When the carbon-lanthanum pair (C_O–La_Hf) in monoclinic hafnium(IV) oxide (O site, CN = 4 (Hf), d_avg = 2.20 Å, M = 0 μB (q = -1), 1 μB (q = -2), metastable at q = -2) is calculated with HSE06 (remark: a lower electronic state was found; the host also self-traps holes; such values missed their lab check), the photoluminescence linewidth at 0 K for recombination of a valence-band hole with the defect in charge state -2 is 0.44 eV.

We ran r²SCAN on the germanium-vacancy pair (Ge_Si–V_C) in 4H-carborundum (Si at the h site, C at the k site, total moment 0 μB for q = 0 and 1 μB for q = -1, metastable geometry for q = -1) (remark: such values missed their lab check) and found that its photoluminescence linewidth at 0 K for recombination of a valence-band hole with the defect in charge state -1 is 0.37 eV.

When the carbon-fluorine pair (C_i–F_i) in elemental silicon (spin state with total moment 1 μB for defect charge 0 and 0 μB for defect charge -1) is calculated with HSE06 (remark: such values missed their lab check), the FWHM at 0 K of the luminescence from electron capture by a centre of charge 0 is 0.14 eV and the photoluminescence linewidth at 0 K for recombination of a valence-band hole with the defect in charge state -1 is 0.14 eV.

We ran HISS on the gallium-vacancy pair (Ga_Al–V_Al) in aluminium nitride (spin state with total moment 2 μB for defect charge +1 and 3 μB for defect charge 0) (remark: may be a broken-symmetry spin state; such values missed their lab check) and found that its photoluminescence linewidth at 0 K for recombination of a valence-band hole with the defect in charge state 0 is 0.58 eV.

When the boron-vacancy pair (B_Ga–V_N) in gallium mononitride (total spin moment of 1 μB in the +2 charge state and 0 μB in the +1 charge state, with a metastable structure in the +1 charge state) is calculated with HISS (remark: one charge is never the lowest (negative U); such values missed their lab check), the FWHM at 0 K of the luminescence from electron capture by a centre of charge +2 is 0.43 eV.

We ran HISS on Be on Al's site in α-Al2O3 in R-3c (net spin 1 μB at charge 0 and 0 μB at charge -1) (remark: such values missed their lab check) and found that its FWHM at 0 K of the luminescence from electron capture by a centre of charge 0 is 0.83 eV.

When substitutional lead on the gallium site (Pb_Ga) in monoclinic gallium sesquioxide (6-fold O-coordinated Ga site, mean distance 2.00 Å, total magnetic moment 0 μB for q = +1 and 1 μB for q = 0) is calculated with HISS (remark: one charge is never the lowest (negative U); the host also self-traps holes; such values missed their lab check), the photoluminescence linewidth at 0 K for recombination of a valence-band hole with the defect in charge state 0 is 0.60 eV.